Calculated properties

compound, symmetry, case, theory, electronic DOS in a window of about ±0.4 eV centered on the Fermi energy [states/eV per atom], degree of spin polarisation around EF [%], maximum local spin moment [Bohr magnetons]
Fe₁₃Ge₃, Pm-3m, "bismuth-for-germanium substitution (BiGe), 1-in-6 replacement", r2SCAN, 0.641, -44.10, 2.891